Simulation summary

When a surface O atom (bonded to 3 In, and to Ga of the adsorbate; 0.4 Å below the adsorbate-free surface's top heavy atom) beside the adsorbed product of the step O-GaEt2* + H2O → O-GaEt(OH)* + C2H6 (earlier: GaEt3 binds at O-H and loses Et as C2H6) on hydroxyl-terminated bixbyite In₂O₃(111) with 3.4 bridging OH groups per square nanometer (θ = 0.56 nm⁻²) is calculated with r2SCAN on r2SCAN+rVV10 geometries (remark: the product may have lower forms), the Bader charge of O (ground state) is -1.30 e and the Bader charge of O (with the core hole, counting its charge) is -0.81 e.
We ran RPBE//rev-vdW-DF2 on CH3C(O)CHC(CH2)O adsorbed on Al-terminated NiAl(100) (remark: the same calculation in rev-vdW-DF2 missed its lab check) and found that its formation energy (against CH4(g), H2O(g) and H2(g)) is 3.78 eV.
When a carbon atom occupying a lanthanum lattice site (C_La) in hexagonal lanthanum oxide [P-3m1] (total magnetic moment 3 μB for q = +4 and 2 μB for q = +3, metastable configuration at q = +3) is calculated with DD-r2SCAN (remark: it has rearranged away from the named sites; the same atoms are lower as another defect; the spin is unsure; such values missed their lab check), the effective phonon energy (charge +4, along the +4/+3 configuration coordinate) is 22 meV, the relaxation energy (charge +3, from the geometry of charge +4) is 1.20 eV, the Huang Rhys factor (charge +3, from the geometry of charge +4) is 42, the effective phonon energy (charge +3, along the +4/+3 configuration coordinate) is 24 meV and the emission width at 0 K (electron capture at charge +4) is 0.47 eV.
We ran rev-vdW-DF2 on r2SCAN+rVV10 geometries on one N atom on free-standing graphene with a Stone-Wales defect (remark: barely checked against measurements; bonds of the sheet break open; new bonds form within the sheet) and found that its energy relative to ½ N2 (at its deepest site) is 1.45 eV and its energy relative to an adatom on the pristine sheet (at its deepest site) is -2.89 eV.
We ran scalar-relativistic LDA on a homonuclear pair of neutral lutetium atoms in isolation (most stable electronic state found, E = 0 for the dissociated atoms) (remark: not checked against measurements) and found that its interaction energy (0.4 Å apart) is 9594.5 eV, its interaction energy (0.45 Å apart) is 6625.1 eV, its interaction energy (0.5 Å apart) is 4699.0 eV, its interaction energy (0.6 Å apart) is 2411.4 eV, its interaction energy (0.7 Å apart) is 1293.4 eV and its interaction energy (0.8 Å apart) is 727.1 eV.
We ran RPBE on r2SCAN geometries on Mg on Mo's site in MoN [Pnma] (remark: not checked against measurements; the perfect host can distort, which makes this less sure) and found that its solution energy (against bulk Mg and bulk Mo) is -0.70 eV.
We ran r2SCAN ΔSCF on r2SCAN+rVV10 geometries on a C atom (bonded to 3 H and C; one of 3 alike) of intact adsorbed GaEt3 on clean W(110) surface (θ = 0.88 nm⁻²) (remark: its lab check passed, but had no case like this; at best metastable, as a reacted form is lower) and found that its core-level C 1s binding energy (from the Fermi level, calibrated to one measured line) is 284.52 eV.
When the step Cu(acac)2* → Cu(CH₃C(O)CHC(CH₂)O)(acac)* + H* on an Al-terminated θ-CuAl₂(001) slab carrying 5.5 preadsorbed CH₃ per nm² (1.83 nm² cell, acac: acetylacetonate) is calculated with rev-vdW-DF2 (remark: this method missed its lab check on clean surfaces' barriers; the surface itself rearranges; the layer rearranges into a higher form than its reference, and a lower one may exist; any barrier to entering the layer is left out), the energy of the transition state relative to the gas-phase reactant is -2.43 eV.
We ran RPBE on Y at the Σ9 symmetric tilt boundary with GB plane (221) and tilt axis [1-10] in bcc Mo (one solute per 0.89 nm² of boundary area) (remark: the same calculation in r2SCAN missed its lab check) and found that its segregation energy from a substitutional site in bulk Mo (negative if bound) (most stable site) is -2.42 eV.
We ran DD-PBE0 on HSE06 geometries on a defect pair of a titanium atom occupying a silicon lattice site and an interstitial nitrogen atom (Ti_Si–Nᵢ) in 4H-silicon carbide [P6₃mc] (polytype: 4H, site: Si (k), charge: +2, electron spin: 1/2, symmetry: ~Cs) and found that its net spin on all the C atoms is 0.34 electrons, its net spin on all the N atoms is 0.49 electrons, its net spin on all the Si atoms is 0.17 electrons and its net spin on all the Ti atoms is 0.00 electrons.
When an interstitial nitrogen atom (Nᵢ) in vanadium aluminum carbide [P6₃/mmc] (ground-state configuration, N adjacent to 3 Al and 2 V) is calculated with DFT-r2SCAN, the shortest N-Al distance is 1.87 Å, the shortest N-V distance is 2.01 Å and the distance of N from the nearest ideal Al site is 1.67 Å.
When CH₃OH adsorbed at Ru(10-15) with 1.2 nm⁻² of pre-adsorbed chd (1.69 nm² cell, chd: 1,3-cyclohexadiene) is calculated with r2SCAN+rVV10//rev-vdW-DF2 (remark: the same calculation in rev-vdW-DF2 missed its lab check on clean surfaces; the clean surface's cell may differ in width), the change in adsorption energy from the clean surface (positive if weaker) is 0.25 eV.
We ran optB86b-vdW on r2SCAN geometries on a tantalum atom occupying a molybdenum lattice site (Ta_Mo) in dimolybdenum carbide [Pbcn] (remark: not checked against measurements) and found that its solution energy (against bulk Ta and bulk Mo) is -0.78 eV.
When an In atom (bonded to 5 O; 2.86 Å from the defect) at interstitial H (charge +1; as a hydroxyl; nearest metals Zn at 2.2 Å, In at 2.4 Å, In at 2.6 Å, Ga at 2.6 Å and In at 2.9 Å) in amorphous In-Ga-Zn oxide (In:Ga:Zn = 3:1:1) is calculated with DFT-r2SCAN (remark: such values missed their lab check, which had only other elements; a learned potential made the glass), the quadrupole coupling C_Q of ¹¹⁵In is 156 MHz and the field-gradient asymmetry η is 0.81.
We ran LAK on r2SCAN geometries on an O atom (bonded to 1 In, 1 Ga and 2 Zn; to 1 In, 1 Ga and 1 Zn without the defect; 3.77 Å from the defect) at interstitial H (charge -1; as a hydroxyl; nearest metals Zn at 2.5 Å, Zn at 2.6 Å, Zn at 2.6 Å, Zn at 2.6 Å and In at 2.7 Å) in a-In–Ga–Zn–O with cation ratio In:Ga:Zn = 1:1:2 (remark: such values missed their lab check; a learned potential made the glass; it may ionize in a larger cell; metals trap two of the electrons, and in HSE06 such forms are almost never as stable as charge +1; includes a lasting rearrangement of the glass; the sign means little, as η is near 1) and found that its quadrupole coupling C_Q of ¹⁷O is -2.14 MHz.
When perovskite SrZrO₃ with 1 In and 1 Nb both substituting for Zr per 8 formula units (minimum-energy arrangement found, unstressed, SG P-1, axes of the pseudocubic cell labeled a ≤ b ≤ c, single domain, T = 0 K, fixed strain) is calculated with r2SCAN+rVV10 with PBEsol's Born charges and ε∞ (remark: not checked against measurements), the permittivity between fields of ±1 MV/cm (along a) is 43.4, the polarization induced by 1 MV/cm (along a) is 3.76 μC/cm² and the energy density stored at 1 MV/cm (along a) is 1.86 J/cm³.